{"formula": "MoTiSe4", "sg": "#187", "xc": "r2SCAN+D3(BJ)", "unit cell dimension a [Å]": 3.387, "lattice parameter c [Å]": 12.83}